First-principles data

| Crystal | Space group | Case | Method | Remark | Result | experiment |
|---|---|---|---|---|---|---|
| TaNb₂ (001) surface | Fmmm | 21.1 Å film | LDA (VWN) | doubtful: it includes the strain energy of another functional's geometry | specific surface energy 2.3 J/m² | - |
| wurtzite HgS | P63mc | (10-10) surface, 7.2 Å film | DFT-r2SCAN | - | specific surface energy 0.2 J/m² | - |
| In4P3As | I212121 | - | DFT-PBE | - | B0 57 GPa | - |
| β-InGaO₃ (001) surface | - | 17.9 Å film | DFT-PBE | - | valence band maximum below the vacuum level 6.4 eV | - |
| ordered Hf₀.₅Ti₀.₅O₂ | P2₁2₁2 | point defect Ga_Ti, 1 in 4 | SevenNet-0 (machine-learned potential) | - | energy of substitution 5.2 eV | - |
| Co₂HfSi₂ | I4/mmm | point defect V_Si (q = 0), 25-atom cell | DFT-PBEsol | - | density of states N(E) averaged over approximately EF ± 0.4 eV 0.686 states/eV per atom | - |
| SnGe₂S₂Se₃Te | - | nanosheet | DFT-HSE06 | - | calculated E_gap 0.0 eV | - |
| ScZrGa₂ | Pmmm | - | PET-OMat-S (machine-learned potential) | - | enthalpy of formation -0.5 eV per atom | - |
| silica (100) surface | Pna2₁ | 5.1 Å film | DFT (LDA) | - | valence band maximum below the vacuum level 8.7 eV | SiO2 (amorphous): ionisation energy = 9.4 eV |
| rock-salt hafnium nitride | Fm3̄m | point defect V_N (q = 0), 32-atom cell, Hf-rich | DFT (LDA) | doubtful: it includes the strain energy of another functional's geometry | defect formation enthalpy ΔHf -0.3 eV | - |
| HfSnS₂Se₂ | P2/m | nanosheet, 1 layer | r2SCAN+rVV10 | doubtful: it includes the strain energy of another functional's geometry | enthalpy of formation -1.0 eV per atom | - |
| P₂TaNbO₈ | Immm | - | MACE-MPA-0+D3(BJ) (machine-learned potential) | doubtful: the cell and its end members may not have kept one structure | mixing enthalpy with respect to Cmmm PTaO₄ and Cmmm PNbO₄ -7.380 meV/atom | - |
| InGaAl2N4 | I-4 | (100) surface, 9.0 Å film | DFT-r2SCAN | - | valence band maximum below the vacuum level 5.0 eV | - |
| tetragonal WO3 | P4/ncc | V substituting for W, 1 in 8 | DFT-PBEsol | doubtful: the cells may differ in a second way, such as a distortion that only some of them made, so their differences needn't come from the stated change | energy of substitution 1.7 eV | - |
| TaNbAs₂P₂ | Cm | - | DFT-PBE | - | calculated E_gap 0.0 eV | - |
| AlCu | R3̄m | - | DFT-PBE | - | enthalpy of formation -0.1 eV per atom | AlCu (C2/m): formation enthalpy = -9.8 kcal/mol (298 K) |
| GaBP2 | P-4m2 | - | DFT-PBE | - | volume per atom 16 A^3/atom | - |
| AuCu3Sn4 | P-3m1 | - | DFT-PBEsol | - | enthalpy of formation -0.1 eV per atom | - |
| C40 VSi2 | P6422 | (0001) surface, 6.3 Å film | DFT-r2SCAN | doubtful | electron work function 4.1 eV | VSi2 (P6222): work function = 3.2 eV (298 K) |
| TaAl (110) surface | P4/mmm | 6.0 Å film | SevenNet-l3i5 (machine-learned potential) | - | specific surface energy 2.0 J/m² | - |
| GeSi₁₁ | Pmm2 | point defect V_Si (q = 0) (site 3 of 7), 24-atom cell | DFT-HSE06 | doubtful: the step to a band edge, which was taken from another method's bands, may not hold here | calculated E_gap (HOMO-LUMO) 0.000 eV | - |
| ZnSiN2 | P3m1 | (11-20) surface, 7.6 Å film | DFT-PBEsol | - | conduction band minimum below the vacuum level 4.2 eV | - |
| α-hafnium nitride bromide | - | nanosheet, 1 layer | HSE06@PBE | - | calculated minimum direct energy gap 3.364 eV | - |
| Co | Fm-3m | (111) surface, 12.2 Å film | DFT-r2SCAN | - | density of states N(E) averaged over approximately EF ± 0.2 eV 0.682 states/eV per atom; spin polarisation in the vicinity of the Fermi level -61.97 %; maximum spin magnetic moment on a single atom 1.967 Bohr magnetons | - |